Computed values

La$_{2}$PtSn$_{2}$ (space group C2/m) by DFT (r2SCAN) => La 5d PDOS per atom integrated over occupied states 2.1, occupied La 5d band centre relative to E$_{F}$ -2.22 eV, La 4f PDOS per atom integrated over occupied states 0.2, occupied La 4f band centre relative to E$_{F}$ -1.71 eV, Pt 5d PDOS per atom integrated over occupied states 9.0, occupied Pt 5d band centre relative to E$_{F}$ -3.38 eV
Ru$_{2}$Sb$_{3}$Te (space group Pm) by DFT (r2SCAN) => Te 5s PDOS per atom integrated over occupied states 1.8, occupied Te 5s band centre relative to E$_{F}$ -12.31 eV, Te 5p PDOS per atom integrated over occupied states 4.0, occupied Te 5p band centre relative to E$_{F}$ -4.17 eV
Na$_{2}$Au (space group I4/mcm) by DFT (r2SCAN) => Au 5d PDOS per atom integrated over occupied states 9.8, occupied Au 5d band centre relative to E$_{F}$ -4.30 eV
Sc4HfAs5 (space group Immm) by DFT (r2SCAN) => Sc 3d PDOS per atom integrated over occupied states 1.8, occupied Sc 3d band centre relative to E$_{F}$ -2.93 eV, Hf 5d PDOS per atom integrated over occupied states 2.9, As 4s PDOS per atom integrated over occupied states 1.6, occupied As 4s band centre relative to E$_{F}$ -11.33 eV, As 4p PDOS per atom integrated over occupied states 4.0